Calculated properties

Compound  Symmetry  System  Functional  Remark  Result
second transition state in the aqueous cleavage of the Si-O bond of Si(OH)2-O in the ring Si(OH)2O(SiH2O)3 (a cluster model of SiO2) by H2F3⁻  -  3 further explicit waters, etchant at 1 mol/L, associative path; at this point: Si-O breaks and H transfer  ωB97M-V/SMD//B3LYP-D4  -  WBI(Si–O_leaving) 0.36; intrinsic atomic orbital partial charge on the central silicon atom 1.92 e; intrinsic atomic orbital (IAO) charge of the departing oxygen -0.92 e
a-In–Ga–Zn–O with cation ratio In:Ga:Zn = 1:1:2  -  Ga atom (bonded to 4 O; 3.44 Å from the defect) at interstitial H (charge -1; as a hydroxyl; nearest metals Ga at 2.3 Å, Zn at 2.4 Å, In at 3.0 Å, Ga at 3.1 Å and In at 3.1 Å)  HSE06 on r2SCAN geometries  such values missed their lab check; a learned potential made the glass; it may ionize in a larger cell; metals trap two of the electrons, and in HSE06 such forms are almost never as stable as charge +1  ⁷¹Ga C_Q 14.5 MHz
HCOOH* dissociation to HCO* + OH* on Ru(0001) with 0.6 p-cymene/nm² preadsorbed  -  1.59 nm² cell, cymene: p-cymene  r2SCAN+rVV10//rev-vdW-DF2  the same calculation in rev-vdW-DF2 missed its lab check on clean surfaces' barriers; the clean surface's cell may differ in width  transition-state destabilisation relative to the clean surface, both energies referenced to the gas (positive = less stable) 0.07 eV
thermal ALD of Mo2N on Mo/N-terminated β-Mo2N(001) from Mo((CH3)3CN)2(N(CH3)2)2, then N2H4  -  doses: 10 Pa for 2 s then 100 Pa for 10 s, with 5 s purges  a mean-field microkinetic model on r2SCAN+rVV10//rev-vdW-DF2 (worse than guessing on published processes)  this model missed its lab check; the model lacks some of a nitride's states, so a lack of growth may be false; the model has no sink for the precursor's carbon, so any that stays limits growth; saturation is unsure, as dense layers rebuild the surface; no growth of Mo2N, with solid C favoured; that may be false, as this functional puts deposition too far uphill  net Mo deposition per ALD cycle at 100 °C 0.00 atoms/nm²; net N deposition per ALD cycle at 100 °C 0.00 atoms/nm²; net Mo deposition per ALD cycle at 200 °C 0.00 atoms/nm²; net N deposition per ALD cycle at 200 °C 0.00 atoms/nm²; net Mo deposition per ALD cycle at 300 °C 0.00 atoms/nm²; net N deposition per ALD cycle at 300 °C 0.00 atoms/nm²
a shorted capacitor of polar (Pca21) Hf0.5Zr0.5O2 (001) between Ti-ended TiN(111) electrodes  -  8 cation planes thick, ordered alloy, rock-salt TiN strained to fit the film, abrupt single-domain model, polarization counted from cubic fluorite, with 1/2 O removed and 1/2 N added for each outermost cation at its top interface, polarized toward the top interface  RPBE on r2SCAN+rVV10 geometries  the same calculation in HSE06 missed its lab check; the film became distorted at an interface  n-type SBH (polarization away from the interface) 0.88 eV; n-type Schottky barrier with polarisation pointing towards the interface 0.46 eV; φ_Bp at the interface where P points from the electrode into the film 3.25 eV; p-type SBH (polarization into the interface) 3.68 eV
α-quartz SiO2  P3221  B on Si's site next to S on O's site, in its lowest form at each charge  DD-r2SCAN  not checked against measurements  relaxation volume of the defect with charge 0 14.0 Å^3
H2O2 adsorbed on Si(110), with one H on each top Si atom  -  coverage 0.80 per nm², intact  ωB97M-V//r2SCAN+rVV10  not checked against measurements; at best metastable, as a reacted form is lower in r2SCAN+rVV10  adsorption energy, defined as E(adsorbate/surface) − E(surface) − E(free adsorbate) -0.21 eV
amorphous In-Ga-Zn oxide (In:Ga:Zn = 1:3:6)  -  O atom (bonded to 1 Ga and 3 Zn; 3.25 Å from the defect) at interstitial H (charge -1; as a hydroxyl; nearest metals Ga at 2.5 Å, Zn at 2.7 Å, Ga at 2.8 Å, Zn at 2.9 Å and In at 2.9 Å)  HSE06 on r2SCAN geometries  such values missed their lab check; a learned potential made the glass; metals trap two of the electrons, and in HSE06 such forms are almost never as stable as charge +1; includes a lasting rearrangement of the glass  ¹⁷O quadrupolar coupling constant C_Q -2.96 MHz
pristine Al(111)  -  ordered monolayer of the amine C4H11N (R-NH2 → RNH2*, R = butyl), molecular coverage 4.84 nm⁻², 1 per periodic cell  r2SCAN+rVV10 on rev-vdW-DF2 geometries  not checked against measurements; a thicker slab binds a little more weakly  reaction energy per molecule relative to the uncoated surface and gas-phase molecules (negative = favorable) -0.87 eV
reaction Al(CH3CH(CH2)CH3)2(iPr-amd)* → Al(CH3CH(CH2)CH3)2* + iPr-amd* on Al-terminated Ni2Al3(10-11)  -  iPr-amd: N,N'-diisopropylacetamidinate  r2SCAN+rVV10//rev-vdW-DF2  the same calculation in rev-vdW-DF2 missed its lab check; the barrier may be far too high, as the path may not begin at the reactant's lowest pose  forward activation barrier from the adsorbed reactant 0.72 eV; E_a,app (from the gas-phase reactant) -1.03 eV
oxygen vacancy near the a-Al2O3/a-SiO2 interface  -  6.1 Å into the amorphous SiO2 from interface 1, total charge +1, reaction: among the atoms of Si-H-Si, a step that breaks Si-H and forms O-H  r2SCAN + transition-state theory with a kT/h prefactor  one path at one site in one model; a more direct path may be much lower; may include a change elsewhere in the stack; more than one step, with one saddle converged; not checked against measurements  log10(k_f/s⁻¹) with zero-point energy correction at 125 °C -26.3; log10(k_f/s⁻¹) with zero-point energy correction at 400 °C -10.0; log10 of the ZPE-corrected reverse rate constant in s⁻¹ at 125 °C 2.3; log10 of the ZPE-corrected reverse rate constant in s⁻¹ at 400 °C 6.9
tetragonal (P42/nmc) HfO2 with Al on 6.25% of the cation sites and H on 3.12% of the anion sites  -  stress-free, one quasi-random Hf30Al2O62H2 cell  DFT-LDA  the same calculation in r2SCAN+rVV10 missed its lab check  total energy relative to the ferroelectric orthorhombic phase (Pca21) 37.4 meV per formula unit